{"formula": "a-SiO₂ with OH coverage of 4.1 nm⁻²", "case": "C atom (in a molecule with no bond to the surface; bonded to 2 H and 2 C; one of 2 alike) of intact adsorbed 3-hexyne, coverage 0.69 × 10¹⁴ cm⁻²", "xc": "r2SCAN+rVV10", "remark": "one small patch, and a learned potential made the glass; the surface is metastable, as it has a lower form", "shortest C–H bond [Å]": 1.09, "largest bonded C–H distance [Å]": 1.10, "shortest C–C bond length [Å]": 1.46, "d_max(C–C) [Å]": 1.53, "height above the topmost non-hydrogen atom of the adsorbate-free surface [Å]": -0.6}
{"formula": "HfO₂(1̄11) (monoclinic, hydroxylated, 2.3 terminal OH nm⁻² + 2.3 bridging OH nm⁻²)", "case": "C atom (bonded to 2 H, C and Zn, and to Hf of the surface) of intact adsorbed ZnEt2, coverage 0.76 × 10¹⁴ cm⁻²", "xc": "r2SCAN+rVV10", "shortest C–H bond [Å]": 1.10, "largest bonded C–H distance [Å]": 1.11, "internuclear distance of the carbon-carbon bond [Å]": 1.53, "carbon–zinc bond length [Å]": 2.07, "adsorbate–substrate bond distance d(C–Hf) [Å]": 2.61, "height above the topmost non-hydrogen atom of the adsorbate-free surface [Å]": 1.0}
{"formula": "ruthenium (0001) bearing a complete H adlayer in the fcc positions", "case": "C atom (in C4H9O; bonded to 2 H, O and C) of reacted butanal (turned into C4H9O (with H from the slab, on Ru)), coverage 0.99 × 10¹⁴ cm⁻²", "xc": "r2SCAN+rVV10", "remark": "other products may be lower", "shortest C–H bond [Å]": 1.09, "largest bonded C–H distance [Å]": 1.10, "carbon–oxygen bond length [Å]": 1.44, "internuclear distance of the carbon-carbon bond [Å]": 1.51, "height above the topmost non-hydrogen atom of the adsorbate-free surface [Å]": 2.9}
{"formula": "H–Si(100)(2×1) with one Si–H bond per dimer atom", "case": "C atom (in C5H13O2Si; bonded to 3 H and O; one of 2 alike) of the adsorbed product of the step Si-H* + Si(nPr)(OMe)3 → Si-Si(nPr)(OMe)2* + MeOH, coverage 0.85 × 10¹⁴ cm⁻²", "xc": "r2SCAN+rVV10", "remark": "the product may have lower forms", "shortest C–H bond [Å]": 1.09, "largest bonded C–H distance [Å]": 1.10, "carbon–oxygen bond length [Å]": 1.42, "height above the topmost non-hydrogen atom of the adsorbate-free surface [Å]": 2.2}
{"formula": "bare Mo(110)", "case": "C atom (bonded to 2 H, C and Zn) of intact adsorbed ZnEt2, coverage 0.89 per nm²", "xc": "r2SCAN+rVV10", "remark": "at best metastable, as a reacted form is lower", "shortest C–H bond [Å]": 1.09, "largest bonded C–H distance [Å]": 1.10, "internuclear distance of the carbon-carbon bond [Å]": 1.53, "carbon–zinc bond length [Å]": 1.98, "height above the topmost non-hydrogen atom of the adsorbate-free surface [Å]": 3.5}
{"formula": "bare Rh(111)", "case": "C atom (bonded to 3 H and N; one of 8 alike) of intact adsorbed Hf(NMe2)4, coverage 1.01 per nm²", "xc": "r2SCAN+rVV10", "shortest C–H bond [Å]": 1.09, "largest bonded C–H distance [Å]": 1.11, "carbon–nitrogen bond length [Å]": 1.47, "height above the topmost non-hydrogen atom of the adsorbate-free surface [Å]": 2.8}
{"formula": "bare, unpassivated (100) TiN", "case": "C atom (bonded to 3 H and N; one of 10 alike) of intact adsorbed Ta(NMe2)5, coverage 0.86 × 10¹⁴ cm⁻²", "xc": "r2SCAN+rVV10", "shortest C–H bond [Å]": 1.08, "largest bonded C–H distance [Å]": 1.11, "carbon–nitrogen bond length [Å]": 1.47, "height above the topmost non-hydrogen atom of the adsorbate-free surface [Å]": 2.7}
{"formula": "β-Si3N4(0001) with 6.0 NH2 and 6.0 NH per nm²", "case": "C atom (in C4H12NSi; bonded to 3 H and N; one of 2 alike) of the adsorbed product of the step N-H* + SiMe2(NMe2)2 → N-SiMe2(NMe2)* + HNMe2, coverage 0.67 per nm²", "xc": "r2SCAN+rVV10", "remark": "the product may have lower forms", "shortest C–H bond [Å]": 1.09, "largest bonded C–H distance [Å]": 1.10, "carbon–nitrogen bond length [Å]": 1.45, "height above the topmost non-hydrogen atom of the adsorbate-free surface [Å]": 2.5}